Calculated properties

formula	case	functional	remark	reaction energy (negative = exothermic) [eV]
near-interface Si dangling bond backed by three N, Si3N4 on the polar faces of GaN	5.1 Å into the amorphous Si3N4 from interface 2, the N face, (000-1), of GaN against Si3N4, total charge 0, reaction: Si• + HF → Si-F + H	r²SCAN	one path at one site in one model; the start was held apart, and is no minimum; the path dips below its start; not checked against measurements	-0.32
Si dangling bond bonded to two O atoms and one Si atom near the interface between SiO2 and Si(110)	1.4 Å into the amorphous SiO2 from interface 1, total charge 0, reaction: Si-H → H in one of that atom's back bonds	r²SCAN	one path at one site in one model; the bonds that change differ from those named; the same calculation in HSE06 missed its lab check	1.79
intact In–O bond near the amorphous Al2O3/amorphous InGaZn4O7 interface	2.0 Å into the amorphous InGaZn4O7 from interface 2, total charge 0, reaction: among the atoms of In-O + HF, a step that breaks In-O, Zn-F, Zn-O, Zn-O, O-H and Al-O and forms In-F, Zn-O, Zn-O, Zn-F, O-Al, Al-O and O-H	r²SCAN	one path at one site in one model; not checked against measurements	-0.53
Si dangling bond with two Ge back bonds and one O back bond near the interface between a HfO2/SiO2 stack and Si0.75Ge0.25(001) strained to the Si lattice constant	0.4 Å into the Si0.75Ge0.25 from interface 4, the lower (001) face of Si0.75Ge0.25 against SiO2, total charge 0, reaction: Si-H + NH3 → Si-NH2 + H2	HISS	one path at one site in one model; the molecule starts bonded to another atom; the products have a lower arrangement; not checked against measurements	1.46
SiO2 on pseudomorphic Si0.75Ge0.25(001) with the in-plane lattice constant of Si	Si dangling bond (backed by two Si and one Ge, a model of the Pb1 centre) near the interface, 1.0 Å into the Si0.75Ge0.25 from interface 1, total charge 0, reaction: Si-H + HF → Si-F + H2	HSE06	one path at one site in one model; the reactants have a lower arrangement; the products have a lower arrangement; not checked against measurements	0.11
dangling bond on an As atom back-bonded to one As, one Ga and one In, near the interface between Al2O3 and In0.5Ga0.5As(001) terminated by As	1.4 Å into the In0.5Ga0.5As from interface 2, the lower As-terminated (001) face of In0.5Ga0.5As against Al2O3, total charge 0, reaction: among the atoms of As• + H2O, a step that breaks O-H and forms As-H	HISS	one path at one site in one model; the reactants have a lower arrangement; not checked against measurements	-0.11
regular Si–Si bond near the Si(001)/Si4O5N2 interface	0.1 Å into the amorphous Si4O5N2 from interface 2, total charge 0, reaction: Si-Si + H2 → Si-H + H-Si	r²SCAN+rVV10	one path at one site in one model; not checked against measurements	1.13
near-interface Ga dangling bond backed by three N, Si3N4 on the polar faces of Al0.25Ga0.75N	0.6 Å into the Al0.25Ga0.75N from interface 1, the metal face, (0001), of Al0.25Ga0.75N against Si3N4, total charge 0, reaction: Ga• + H2 → Ga-H + H	r²SCAN+rVV10	one path at one site in one model; the released atom ends up bonded, not free; an end point may not be fully relaxed; the path dips below its start; not checked against measurements	0.24
regular network O atom close to the interface in model 2 of amorphous SiO2 on amorphous InGaZnO4	4.2 Å into the amorphous InGaZnO4 from interface 1, total charge +1, reaction: O-H → H on another O, sought towards the channel's middle	HSE06	one path at one site in one model; an end point may not be fully relaxed; not checked against measurements	-0.77
a Ge dangling bond (backed by three Ge) near the interface of GeO2 on Ge(001)	0.9 Å into the Ge from interface 1, total charge +1, reaction: Ge-H + H on an anion → bare Ge + H2	HISS	one path at one site in one model; not checked against measurements	1.45